Pt4S4TeSe3, Ga substituting for Pt (next to 3 S and 3 Se) in a sheet, 8.33% Ga
functional: GGA-PBE
remark: doubtful
work function Φ: 6.14 eV